According to r²SCAN, a V_O–F complex near the Si(001)/HfO₂ interface (d = 1.1 Å from interface 1 (upper Si(001)/a-HfO₂ interface) into amorphous HfO₂) (remark: one site in one model; not checked against measurements) has a binding energy (positive if bound) relative to a free F atom (Fermi level at the VBM of Si) of 5.98 eV and a binding energy (positive if bound) relative to a free F atom (Fermi level at mid-gap of Si) of 5.60 eV. At the PBEsol ΔSCF on r²SCAN+rVV10 geometries level, a surface O atom (bonded to O and 3 Hf; 2.4 Å below the adsorbate-free surface's top heavy atom; one of 2 alike) beside reacted F2 (split into 2 × F (on Hf)) on hydroxylated m-HfO₂(1̄11) with 2.3 terminal OH, 2.3 bridging OH and 2.3 H₂O per nm² (adsorption density 0.76 nm⁻²) (remark: its lab check passed, but had no case like this; other products may be lower; less sure, as electrons probably drifted into a level that the hole pulls down) shows a core-level O 1s binding energy (from the vacuum level of the adsorbate-free surface, calibrated to one measured line) of 537.00 eV and a core-level O 1s binding-energy shift (relative to the substrate's own line) of 2.11 eV. According to r²SCAN, the N-doped Σ3(110) twist grain boundary in bcc tungsten (solute coverage of one atom per 0.85 nm²) (remark: not checked against measurements) has a free-surface segregation energy from an interstitial site in bulk W (negative if bound) (solute left where the cleavage finds it) of -3.48 eV. At the r²SCAN level, a near-interface O vacancy at the nitrided SiO₂/Si(001) interface (4.0 Å from interface 1 in a-SiO₂, coordinated by 2 Si) (remark: one site in one model; the same calculation in HSE06 missed its lab check) shows an effective correlation energy U (charge +1) of -1.68 eV. According to r²SCAN, Mg-segregated Cu(111)/wz-AlN(0001̄) coincidence interface, N-terminated (minimum-energy interstitial site, 1 solute atom/0.72 nm², supercell matching 13:9 surface cells, rotation θ = 13.9°, ε(AlN) = -2.2%, -2.2%) (remark: not checked against measurements; an idealized interface, with no sites tried inside the AlN; the cell's two interfaces act on each other across the thin layer) has a segregation energy from a substitutional site in bulk Cu (negative if bound) of -1.35 eV. At the ωB97M-V//ωB97X-D3(BJ) level, gaseous Zr(NHMe)(NMe2)3 (name: tris(dimethylamido)(methylamido)zirconium) (remark: not checked against measurements; the ion is at best metastable) shows an adiabatic electron affinity of -0.43 eV and an anion vertical detachment energy of 0.36 eV. At the r²SCAN-D4/SMD//B3LYP-D4 level, the aqueous cleavage of the Si-Si bond of SiH(OSiH3)2-SiH3 (a cluster model of silicon's native oxide) by water (helped by NH3) (extra explicit waters: 3, etchant: 1 M, mechanism: associative) (remark: this method missed its lab check) shows a Gibbs energy of the reactant complex relative to the separated reactants (25 °C) of 32.3 kJ/mol, a Gibbs energy of the first transition state relative to the separated reactants (Si-O forms and H transfer, 25 °C) of 44.5 kJ/mol, a Gibbs energy of the first intermediate relative to the separated reactants (adduct, 25 °C) of 25.3 kJ/mol, a Gibbs energy of the second transition state relative to the separated reactants (Si-Si breaks, 25 °C) of 48.7 kJ/mol, a Gibbs energy of the second intermediate relative to the separated reactants (with the bond broken and a new group on the center, 25 °C) of 15.0 kJ/mol and a Gibbs energy of the product complex relative to the separated reactants (25 °C) of -102.4 kJ/mol. At the r²SCAN level, Ge migration by the vacancy mechanism in RuTi [Pm-3m] (on Ru's site, paired with a vacancy of Ru) (remark: this method missed its lab check; an upper bound) shows an activation energy of diffusion at a fixed vacancy concentration of 4.07 eV. According to ωB97X-D3(BJ), the gas-phase oxygen transfer Mo(EtCp)2 + N2O → MoO(EtCp)2 + N2 has a Hirshfeld charge on the Mo in the first reactant of 0.36 e, a N-O distance (reacting bond in the second reactant) of 1.18 Å, a N-O Mayer bond order (reacting bond in the second reactant) of 1.74 and a Hirshfeld charge on the N at the reaction site in the second reactant of 0.22 e. According to PBEsol, Ta in the symmetric tilt Σ3(111)/[11̄0] GB of fcc Ir (solute coverage of one atom per 0.77 nm²) (remark: only its sign in r2SCAN was checked against measurements) has a Rice-Wang change in the work of separation per solute atom (negative if embrittling) (solute at its most stable site on either fracture surface) of -0.28 eV. At the r²SCAN-D4/SMD//B3LYP-D4 level, the aqueous oxidation of the Si-P bond of SiH2(OH)-PH2 (a cluster model of phosphorus-doped silicon) by peracetic acid with HF (3 further explicit waters, etchant at 1 mol/L, its parts already together, a second alternative to the lowest path found, multistep oxidation) (remark: this method missed its lab check; the vibrations don't confirm a saddle) shows a Gibbs energy barrier at 25 °C (largest rise from the reactants or any minimum reached first) of 48.5 kJ/mol. At the ωB97M-V/SMD//B3LYP-D4 level, aqueous H₂O₂/F⁻ oxidation of the Si-H bond, with Si(SiH₃)(OH)₂-H as a cluster model of silicon (3 explicit H2O added, c(etchant) = 1 mol/L, etchant parts already associated, alternative path other than the lowest, multistep oxidation) (remark: this method missed its lab check; probably too high, as this functional overestimates saddles with a long O-O bond) shows a Gibbs energy barrier at 25 °C (largest rise from the reactants or any minimum reached first) of 109.2 kJ/mol.